crystal & space group & system & theory & min. optical phonon freq. at Γ (imag. as negative) [cm^-1] \\
\hline
ordered SnS$_{1.5}$Se$_{0.5}$ & Cm & (100) in-plane biaxial strain of -0.75% & PBE+D3(BJ) & 64.79 \\